{"compound": "ZrLa2N3", "space_group": "No. 164", "method": "HSE06", "remark": "without LO-TO splitting", "highest optical phonon frequency at Γ [cm⁻¹]": 491}
{"compound": "InSc5", "space_group": "No. 189", "method": "PET-OMat-S (machine-learned potential)", "remark": "without LO-TO splitting", "highest optical phonon frequency at Γ [cm⁻¹]": 209}
{"compound": "C2F4", "space_group": "P21/c", "system": "at 3 GPa", "method": "r2SCAN+D3(BJ)", "remark": "without LO-TO splitting", "highest optical phonon frequency at Γ [cm⁻¹]": 1929}
{"compound": "BaSrZn2Si2", "space_group": "P-3m1", "method": "SG4", "remark": "without LO-TO splitting", "highest optical phonon frequency at Γ [cm⁻¹]": 284}